[r²SCAN+rVV10] LaGaTe₂ (space group P2₁/m): crystal density = 6.56 g/cm3, decomposition energy ΔEd (compound minus competing phases) = 23 meV atom⁻¹, E_coh per atom = 4.33 eV per atom
[r2SCAN] Zr₃Cu₄Si₂ (space group P-62m): crystal density = 7.00 g/cm3, decomposition energy ΔEd (compound minus competing phases) = -13 meV atom⁻¹, E_coh per atom = 5.23 eV per atom, density of states at the Fermi level = 0.37 per eV per atom
[r2SCAN] FeIr5 (space group C2/m): crystal density = 20.22 g/cm3, decomposition energy ΔEd (compound minus competing phases) = 33 meV atom⁻¹, E_coh per atom = 6.77 eV per atom, density of states at the Fermi level = 0.79 per eV per atom
[r²SCAN+rVV10] AcHg₂In (space group Fm-3m): crystal density = 11.37 g/cm3, decomposition energy ΔEd (compound minus competing phases) = -8 meV atom⁻¹, E_coh per atom = 2.54 eV per atom, density of states at the Fermi level = 0.30 per eV per atom
[r²SCAN+rVV10] CsMgPdF₅ (space group Imma): crystal density = 4.75 g/cm3, decomposition energy ΔEd (compound minus competing phases) = 22 meV atom⁻¹, E_coh per atom = 4.22 eV per atom
[r2SCAN] NbCoB₂ (space group Pnma): crystal density = 7.51 g/cm3, decomposition energy ΔEd (compound minus competing phases) = 18 meV atom⁻¹, E_coh per atom = 6.49 eV per atom, density of states at the Fermi level = 0.37 per eV per atom
[r2SCAN] ordered Cd₀.₅Zn₀.₅Te₀.₅S₀.₅ (space group R3m): crystal density = 5.21 g/cm3, decomposition energy ΔEd (compound minus competing phases) = 196 meV atom⁻¹, E_coh per atom = 2.51 eV per atom
[r²SCAN+U] delafossite CuInO2 (space group R-3m): crystal density = 6.37 g/cm3, decomposition energy ΔEd (compound minus competing phases) = 10 meV atom⁻¹
[r2SCAN] HfPd6Sn (space group P4/mmm): crystal density = 12.21 g/cm3, decomposition energy ΔEd (compound minus competing phases) = -1 meV atom⁻¹, E_coh per atom = 4.98 eV per atom, density of states at the Fermi level = 0.19 per eV per atom
[r2SCAN] Ti3ON (space group Pm): crystal density = 4.92 g/cm3, decomposition energy ΔEd (compound minus competing phases) = 155 meV atom⁻¹, E_coh per atom = 6.18 eV per atom, density of states at the Fermi level = 0.40 per eV per atom
[PBEsol] YTaCo4B4 (space group P4/mmm): crystal density = 8.78 g/cm3, decomposition energy ΔEd (compound minus competing phases) = 35 meV atom⁻¹, density of states at the Fermi level = 0.57 per eV per atom
[PBEsol] Nd₂Cu₂Cd (space group Cmmm): crystal density = 7.96 g/cm3, density of states at the Fermi level = 0.82 per eV per atom
[r²SCAN+rVV10] ZnMoTeO6 (space group P21212): crystal density = 5.51 g/cm3, decomposition energy ΔEd (compound minus competing phases) = 13 meV atom⁻¹, E_coh per atom = 4.72 eV per atom [measured: density 5.412 g/cm³ (orthorhombic, from X-ray cell)]
[r²SCAN+rVV10] SrPd (space group Pm-3m): crystal density = 6.48 g/cm3, E_coh per atom = 3.71 eV per atom, density of states at the Fermi level = 0.313 per eV per atom
[r2SCAN] Y₂ZnN (space group Cmcm): crystal density = 5.68 g/cm3, decomposition energy ΔEd (compound minus competing phases) = 87 meV atom⁻¹, E_coh per atom = 4.72 eV per atom, density of states at the Fermi level = 0.44 per eV per atom
[r2SCAN] Pb₃Ti₂O₇ (space group I4/mmm): crystal density = 8.63 g/cm3, decomposition energy ΔEd (compound minus competing phases) = 67 meV atom⁻¹, E_coh per atom = 5.40 eV per atom